With DFT-r2SCAN, we obtain for BaSr2RhO6 (space group P21/c) a magnetic ordering temperature in the mean-field approximation of 26 K, a Weiss temperature of -35 K, a spin wave (SW) bandwidth W_SW of 5.2 meV and a spin-wave velocity v_sw (maximum) of 4.1 km s⁻¹. Calculations on Mg4In10Ga (space group I4/m, No. 87) with DFT-r2SCAN yield a per-atom electron population of the occupied Ga(4p) states of 2.2 and a band center ε_4p − E_F of occupied Ga states of -3.95 eV.